First-principles data

r²SCAN+rVV10//rev-vdW-DF2 gives an adlayer of atomic B on Mo(111) (1.2 nm² cell) (remark: lies above a mixture of thinner and denser layers in rev-vdW-DF2) an average formation energy per adsorbate at a coverage of 3.3 nm⁻², relative to gas-phase BH₃ and H₂ of -1.87 eV, an average formation energy per adsorbate at a coverage of 4.2 nm⁻², relative to gas-phase BH₃ and H₂ of -1.87 eV and an average formation energy per adsorbate at a coverage of 5.8 nm⁻², relative to gas-phase BH₃ and H₂ of -1.80 eV.
r²SCAN predicts that two H sitting in one O vacancy of amorphous In-Zn oxide having In:Zn = 1:2 (7 sampled sites that can trap electrons, Fermi level at the conduction band minimum) (remark: a learned potential made the glass; not checked against measurements) has a share of sites most stable in charge state +2 of 100 %.